DFT results

formula  space group  system  functional  remark  result
NbV2S2Se4  P3m1, #156  no spin  DFT-LDA  doubtful: the average over energy may be far from the value at the Fermi level itself, and can even change the other way  electronic density of states near the Fermi level (within about 0.4 eV) 0.780 states/eV per atom
Sr2CuAuO4  C2/m, #12  -  GGA-PBEsol  doubtful: two programs disagree under PBEsol  orientationally averaged effective hole mass (harmonic average) 1.839 m0
BaFePtP2  F222  -  r²SCAN  -  net magnetic moment μ 0.00 μB/atom
In2SnS  P1, #1  -  r²SCAN  -  theoretical density 5.022 g/cm³; average nearest-neighbor distance 2.684 angstrom; cell parameter a 7.559 angstrom; length of lattice vector b 7.677 angstrom; lattice parameter c 9.106 angstrom
Au2Co2TeO6  C2/m, #12  +4.5% biaxial strain in the (010) plane  GGA-PBEsol  -  electronic density of states near the Fermi level (within about 0.4 eV) 0.570 states/eV per atom; near-EF spin polarization -53.59 %; maximum spin magnetic moment on a single atom 2.509 Bohr magnetons; E_strain 34.23 meV atom⁻¹; average in-plane stress (tensile positive) 8.516 GPa
CuBiO2  P21/m  -  HSE06+D3(BJ)  -  average electron effective mass 0.44 m0
Sr2In6Cd  P-3m1, #164  -  HSE  doubtful: it includes the strain energy of another functional's geometry  ΔHf -0.36 eV atom⁻¹
In3GaSb4Se4Te8  Pm, #6  -  rev-vdW-DF2  -  ΔHf -0.22 eV atom⁻¹